Calculated properties

With LAK on r²SCAN geometries, we obtain for a Ga atom (bonded to 4 O; 3.74 Å from the defect) at an O vacancy holding one H (charge +1; as H on metal; the missing O was bonded to 3 In and 1 Ga; nearest metals In at 2.1 Å, In at 2.1 Å, Ga at 2.4 Å, In at 2.6 Å and In at 3.6 Å) in amorphous In-Ga-O with In:Ga = 3:1 (remark: such values missed their lab check; a learned potential made the glass) a nuclear quadrupole coupling constant C_Q of ⁷¹Ga of 17.3 MHz. Calculations on Co_Y in bixbyite Y2O3 (charge +2, spin 3, on the Y site with 6 O at a mean 2.28 Å, about C1 symmetry, nucleus: Y with 6 O at 2.20 to 2.45 Å, 3.81 Å from the atom with the most spin) with DD-PBE0 on HSE06 geometries (remark: hardly checked against measurements for such a metal; a lower, rearranged state exists; the isotropic part lacks core polarization) yield an isotropic part of the ⁸⁹Y hyperfine tensor of 1.14 MHz and a ⁸⁹Y uniaxial hyperfine constant (A∥ − a_iso)/2 of -0.19 MHz. Calculations on the reaction MoO2Cl* → MoO2* + Cl* (further dissociation; following MoO2Cl2 → MoO2Cl* + Cl*; the grafted Mo is bonded to one N and one Ta of the surface) on bare cubic TaN(100), distorted (1.54 nm² cell) with rev-vdW-DF2//r²SCAN+rVV10 (remark: not checked against measurements; a higher saddle may lie on the way; its electronic state is in doubt; other bonds change too; the forward barrier counts from a state in which a bond has already changed; the ideal slab's distortion is peculiar to this cell; the saddle covers only a later part of the step; the saddle may be that of another motion; the starting surface has a lower form) yield a reaction barrier referenced to the starting point of the path of 0.02 eV. Calculations on Cl_C–P_Si in 4H-SiC (4H polytype, charge 0, on the C site with 4 Si at 1.88 to 1.90 Å and the Si site with 4 C at 1.89 to 1.90 Å, atom: P with 3 C at 1.81 Å and 3 Si at 2.47 Å, part of the defect) with DFT-r2SCAN yield a ground-state q_Bader(P) of 1.32 e. Calculations on a C atom (bonded to 2 H, O and C) of intact adsorbed EtOH on amorphous Ta2O5 with a surface OH density of 4.7 nm⁻² (coverage 0.79 per nm²) with r²SCAN on r²SCAN+rVV10 geometries (remark: one small patch, and a learned potential made the glass; the surface is metastable, as it has a lower form) yield a ground-state partial charge on C from Bader analysis of 0.42 e, a Bader charge on C in the core-hole state, including the charge of the hole of -0.61 e and a gain in QTAIM electron population of the adsorbate due to the core hole (exaggerates the charge transfer) of 0.14. Calculations on substitutional Te on the Ge site at a perfect screw dislocation in Ge (Fd-3m) (Burgers vector 1/2⟨110⟩, line along ⟨110⟩, core structure: glide set, reconstructed with a double period, one defect per 16.1 Å of line) with DFT-r2SCAN (remark: this method missed its lab check in Si; the clean core has a lower form, which was corrected for) yield a defect–dislocation binding energy for q = +1, positive for attraction of 1.07 eV. Calculations on an O atom (bonded to 1 Si at 1.60 Å and 1 Ga at 1.84 Å with an angle of 129°; 2.9 Å from the defect's centre; 1.0 Å into the amorphous SiO2 from the interface) at an N vacancy (charge -1; 0.6 Å into the GaN from the interface) in a stack of SiO2-on-GaN heterostructure with (1-100) substrate orientation with PBEsol ΔSCF on HSE06 geometries (remark: atoms' shifts narrowly missed their lab check; one small model of the interface) yield an oxygen 1s binding energy minus its average over the interior of the amorphous SiO2 lacking the defect of -2.09 eV, an initial-state (IS) core-level shift ΔE_IS of O 1s, with the mean binding energy inside the defect-free amorphous SiO2 taken as zero of -0.92 eV and a screening contribution to the O 1s binding-energy shift with respect to the average inside the a-SiO2 without the defect of -1.17 eV. Calculations on an O atom (bonded to 1 In and 2 Ga; 3.52 Å from the defect) at interstitial H (charge +1; as a hydroxyl; nearest metals Ga at 2.3 Å, Ga at 2.5 Å, In at 2.8 Å, Ga at 2.8 Å and In at 3.3 Å) in amorphous In-Ga oxide (In:Ga = 1:5) with LAK on r²SCAN geometries (remark: such values missed their lab check; a learned potential made the glass; includes a lasting rearrangement of the glass) yield a ¹⁷O quadrupole coupling constant (C_Q) of 3.94 MHz. With DFT-r2SCAN, we obtain for a single H₂O (molecular or dissociated into 2 OH) in a-GaZnO (Ga:Zn = 2:1) (at a site beside a void where it rests at charge 0 as a whole molecule, with O bonded to Zn at 2.05 Å, Fermi level at the conduction band minimum, against water vapour) (remark: a learned potential made the glass; not checked against measurements, and a related check on crystals missed; without dispersion; one site in one model) a formation energy in charge state 0 of -0.90 eV. Calculations on a Zn atom (neighbours O at 2.03, 2.04, 2.18 and 2.44 Å; H at 1.63 Å; nearest metal Zn at 3.00 Å; 1.63 Å from the defect) at two interstitial H from a split H2 (charge 0; as one H on metal and a hydroxyl; the metals nearest to either H are Zn at 1.6 Å, Zn at 2.3 Å, Zn at 2.4 Å, Zn at 2.4 Å and Zn at 2.6 Å) in amorphous In-Zn-O with In:Zn = 1:3 with DFT-r2SCAN (remark: such values missed their lab check; a learned potential made the glass) yield a zinc-67 quadrupolar coupling C_Q of -26.2 MHz and a quadrupolar asymmetry parameter η_Q of 0.86. Calculations on As on Si's site near the interface of SiO2 on the polar faces of 4H-SiC (2.5 Å into the amorphous SiO2 from interface 2, the C face, (000-1), of 4H-SiC against SiO2, at a site bonded to 1 C + 3 O) with HISS (remark: one site in one model; the same calculation in HSE06 missed its lab check) yield a thermodynamic charge-state transition energy (0/-1) measured from the valence band top of 4H-SiC of 2.68 eV. Calculations on the band of the Al-O stretch of O bonded to three Al and Hf (mixed with the antisymmetric Al-O stretch of O bonded to three Al and Hf; Hf-O stretch of O bonded to three Al and Hf; one mode per cell) at the reacting site after the step HfCl4 → HfCl3* + Cl* on Al2O3(0001) (α phase, bare surface) (1.4 nm² cell) with rev-vdW-DF2 (remark: such values missed their lab check in r2SCAN+rVV10; other bonds also changed, which the equation doesn't show; the product may have lower forms) yield an ω_harm of 740 cm⁻¹.